Simulation summary

Formula	Case	Theory	Remark	Longitudinal acoustic velocity along c (open circuit) [km s⁻¹]
wurtzite-structure AlN containing 16.7 at.% magnesium and 16.7 at.% silicon relative to total cations	(0001) thin film under -3% biaxial strain, one quasirandom Al32Mg8Si8N48 supercell	LDA	not checked against measurements	11.26